Computed values

YCrS3 (R3c, rhombohedral) was studied in r²SCAN, where its theoretical E_gap equals 0.88 eV. CoCuGa2 (Fm-3m, cubic) was studied in HSE, where its theoretical E_gap equals 0.00 eV.